{"formula": "gas-phase dissociative electron attachment e⁻ + MoCpF2 → MoF2 + Cp⁻", "xc": "PBE0-D3(BJ)//ωB97X-D3(BJ)", "remark": "not checked against measurements; a ground state's spin is unsure", "Eth (thermochemical, 0 K) [eV]": 1.80}
{"formula": "F on O's site in a stack of amorphous HfO2 between Ti3AlC(001) electrodes", "case": "8.6 Å from the electrode's outer plane at interface 1, in the amorphous HfO2, at a site bonded to 3 Hf, 7.2×10¹³ per cm²", "xc": "LAK", "remark": "one site in one model", "Bader electrons gained by the electrode from the defect": 0.07, "Bader charge on F [e]": -0.82}
{"formula": "NiAs-type rhodium monotelluride", "case": "single-crystalline, specularity parameter p = 0, average over crystal orientations", "xc": "r2SCAN + a Boltzmann size-effect model", "remark": "not checked against measurements; its bulk resistivity comes from a calculation that missed its lab check", "295 K resistivity of a square nanowire, 5 nm × 5 nm cross-section [uOhm cm]": 46.9, "295 K resistivity of a square nanowire, 10 nm × 10 nm cross-section [uOhm cm]": 35.7, "295 K resistivity of a square nanowire, 20 nm × 20 nm cross-section [uOhm cm]": 30.2, "295 K resistivity of a square nanowire, 50 nm × 50 nm cross-section [uOhm cm]": 27.2}
{"formula": "BTO (BaTiO3)", "sg": "P4mm, no. 99", "case": "(100) surface, tetragonal perovskite structure, 15.9 Å slab, relaxed in the 1×1 cell, cut between atomic planes 1.99 Å apart, with Ti and O outermost on one side and Ba and O on the other, on the side cut with Ti and O outermost, for the Ti atom 0.16 Å below the outermost atom", "xc": "r2SCAN", "remark": "in r2SCAN the structure is unstable, or nearly so, even before it's strained; may depend on the slab's thickness", "outward relaxation relative to the bulk-terminated position [Å]": -0.12, "in-plane displacement from the bulk position [Å]": 0.06, "net Bader charge [e]": 2.23, "shortest titanium-oxygen distance [Å]": 1.776}
{"formula": "Ir(111)-(2×2) with 0.25 ML of O in fcc sites", "case": "I atom (in HfI3; bonded to Hf, and to Ir of the surface; one of 2 alike) of reacted HfI4 (split into HfI3 (on Ir and O) and I (on Ir)), adsorbed at a surface density of 0.98 × 10¹⁴ per cm²", "xc": "r2SCAN+rVV10", "remark": "other products may be lower", "iodine–hafnium bond length [Å]": 2.99, "length of the I-Ir bond to the substrate [Å]": 2.67, "height above the topmost non-hydrogen atom of the adsorbate-free surface [Å]": 1.5}
{"formula": "fluorinated (110) surface of rutile SnO2 bearing 9.3 F atoms per nm²", "case": "reaction Sn(CH3)* + 3 F* → Sn vacancy + SnF3(CH3)(g) at a top Sn atom (originally bonded to 5 O and 1 F), A = 1.29 nm² per surface cell", "xc": "RPBE//r2SCAN+rVV10", "remark": "not checked against measurements; a state may be metastable; sensitive to the slab's thickness", "desorption energy (E_des) of the etch product [eV]": 2.33}
{"formula": "Si4O5N2/Si(001)", "case": "Si dangling bond (backed by three Si, a model of the Pb1 centre) with added SH near the interface, in the silicon, 1.1 Å away from interface 2", "xc": "HSE06", "remark": "one site in one model; the site was built around H, so may be tight; a lower structure may be missing; not checked against measurements", "free-radical SH binding energy (positive for binding), total charge +1 unchanged [eV]": 1.07, "free-radical SH binding energy (positive for binding), total charge 0 unchanged [eV]": 1.43, "binding energy (positive if bound) relative to a free SH radical (Fermi level at the VBM of Si) [eV]": 1.30, "binding energy (positive if bound) relative to a free SH radical (Fermi level at mid-gap of Si) [eV]": 1.43, "binding energy (positive if bound) relative to a free SH radical (Fermi level at the CBM of Si) [eV]": 1.43}
{"formula": "titanium nitride (TiN)", "sg": "Fm-3m, no. 225", "case": "pulled along [100] under a steady isostatic pressure of 8 GPa, otherwise free to deform, stress and strain zeroed after pressurization", "xc": "RPBE", "remark": "not checked against measurements; in r2SCAN an instability sets in before the peak", "ideal tensile strength σ_ideal at the first Cauchy stress maximum [GPa]": 34.6, "engineering strain at the peak of the tensile stress–strain curve [%]": 15}